Ti2FeCoNi2GaAl [Pmm2] | MVS | D(E) averaged from about 0.2 eV below to about 0.2 eV above E_F 0.460 states/eV per atom | DOS spin polarization near E_F 37.75 % | largest atomic spin magnetic moment 1.616 μ_B
AuScTe₂ [R3̄m] | SCAN+rVV10 | D(E) averaged from about 0.2 eV below to about 0.2 eV above E_F 0.152 states/eV per atom | mean Fermi velocity ⟨v_F⟩ 4.051 10⁵ m/s
Co₄WHf₅ [P4/mmm] | r2SCAN | D(E) averaged from about 0.2 eV below to about 0.2 eV above E_F 0.551 states/eV per atom | DOS spin polarization near E_F 33.15 % | largest atomic spin magnetic moment 1.405 μ_B
Ti₂YLaO₆ [P4/mmm] | r2SCAN | D(E) averaged from about 0.2 eV below to about 0.2 eV above E_F 0.411 states/eV per atom
InPd₃Ag₃Sb [Imm2] | HSE06 | D(E) averaged from about 0.2 eV below to about 0.2 eV above E_F 0.288 states/eV per atom
MoTi₆Nb [P4/mmm], at the lattice parameters of NbW₆Mo | r2SCAN | D(E) averaged from about 0.2 eV below to about 0.2 eV above E_F 1.838 states/eV per atom
W3Ni [Pm-3n], on the lattice of Cr3Ni | TM | D(E) averaged from about 0.2 eV below to about 0.2 eV above E_F 0.643 states/eV per atom | largest atomic spin magnetic moment 0.000 μ_B
CuSiNS [R3m] | PBEsol | D(E) averaged from about 0.2 eV below to about 0.2 eV above E_F 0.150 states/eV per atom
NiCu5 [Cmmm], at 10 GPa | HSE06 | D(E) averaged from about 0.2 eV below to about 0.2 eV above E_F 0.233 states/eV per atom
MoPtS₄ [C2/m] | rev-vdW-DF2 | D(E) averaged from about 0.2 eV below to about 0.2 eV above E_F 0.534 states/eV per atom
TaCo2Ga [P4/mmm] | WC | D(E) averaged from about 0.2 eV below to about 0.2 eV above E_F 0.720 states/eV per atom | mean Fermi velocity ⟨v_F⟩ 2.844 10⁵ m/s | DOS spin polarization near E_F 26.21 % | largest atomic spin magnetic moment 0.671 μ_B
divanadium carbide [P3̄m1] | r2SCAN | D(E) averaged from about 0.2 eV below to about 0.2 eV above E_F 0.417 states/eV per atom | arithmetic mean of the Voigt and Reuss shear moduli 118.5 GPa | E_Hill 304.8 GPa | elastic stiffness constant C11 466.6 GPa | elastic stiffness constant C12 146.5 GPa | elastic stiffness constant C13 107.8 GPa